DFT results

formula & space group & case & theory & remark & result \\
\hline
tetragonal Mn$_{2}$Pt$_{9}$Pd & P4/mmm & neutral palladium vacancy defect (VPd), 48-site supercell & PBEsol & - & electronic DOS in a window of about ±0.4 eV centered on the Fermi energy 1.047 states/eV per atom; electron spin polarization in an energy window around E$_{F}$ 19.46 %; highest spin moment of any atom 3.795 μ_B \\
Pt5NiGe4 & Amm2 & neutral Pt vacancy (site 3 of 3), 30-atom cell & r2SCAN & - & electronic DOS in a window of about ±0.4 eV centered on the Fermi energy 0.381 states/eV per atom \\
tetragonal MnRh$_{5}$Se$_{8}$ & I-4m2 & phosphorus substitutional on selenium (PSe) (next to 4 Rh), 1-in-16 replacement & WC & - & electronic DOS in a window of about ±0.4 eV centered on the Fermi energy 0.490 states/eV per atom; electron spin polarization in an energy window around E$_{F}$ 3.42 %; total magnetic moment per cell 6.931 μ_B; highest spin moment of any atom 3.553 μ_B \\
tetragonal V$_{3}$Cr$_{2}$ & I4/mmm & - & MS1 & - & electronic DOS in a window of about ±0.4 eV centered on the Fermi energy 1.200 states/eV per atom \\
B2 CaCd & Pm-3m & - & PBEsol & - & electronic DOS in a window of about ±0.4 eV centered on the Fermi energy 0.659 states/eV per atom \\
Ta3NbSeS11 & Pm & - & rev-vdW-DF2 & - & electronic DOS in a window of about ±0.4 eV centered on the Fermi energy 0.229 states/eV per atom; E$_{mix}$ (ref. Ta$_{4}$SeS$_{11}$ and Nb$_{4}$SeS$_{11}$, both Pm) -0.286 meV per atom \\
tetragonal LaIr$_{2}$Ga$_{2}$ & I4/mmm & germanium substitutional on gallium (GeGa), 1-in-10 replacement & r2SCAN+SOC & - & electronic DOS in a window of about ±0.4 eV centered on the Fermi energy 0.428 states/eV per atom \\
cubic UAuCu$_{4}$ & F-43m & zinc substitutional on copper (ZnCu), dopant: Zn, 25% & PBEsol+SOC & not the ground state; doubtful: the run may have ended in a false, metastable or unconverged electronic or spin state & electronic DOS in a window of about ±0.4 eV centered on the Fermi energy 1.318 states/eV per atom; total magnetic moment per cell 0.048 μ_B; highest spin moment of any atom 0.090 μ_B; largest magnitude of the atomic orbital moment μ$_{L}$ 0.180 μ_B \\
1T-NbSe$_{2}$ & - & scandium substitutional on niobium (ScNb), dopant: Sc, 11.1% & HSE06+D3(BJ) & - & electronic DOS in a window of about ±0.4 eV centered on the Fermi energy 0.391 states/eV per atom \\
monoclinic Co$_{3}$Ag$_{2}$Al$_{3}$ & C2 & neutral aluminum-on-silver antisite (AlAg) (next to 2 Ag, 5 Al and 5 Co), 32-site supercell & PBEsol & - & electronic DOS in a window of about ±0.4 eV centered on the Fermi energy 0.875 states/eV per atom; electron spin polarization in an energy window around E$_{F}$ -46.12 %; total magnetic moment per cell 9.597 μ_B; highest spin moment of any atom 1.220 μ_B \\
WMoGeSi3 & P4mm & Sn substituting for Si (next to 4 Ge, 1 Mo, 1 Si and 4 W), 1 in 12 & r2SCAN+rVV10 & - & electronic DOS in a window of about ±0.4 eV centered on the Fermi energy 0.132 states/eV per atom \\
monoclinic LaPtGe$_{3}$ & P2/m & aluminum substitutional on germanium (AlGe) (site 2 of 3), dopant: Al, 16.7% & PBEsol & - & electronic DOS in a window of about ±0.4 eV centered on the Fermi energy 0.405 states/eV per atom \\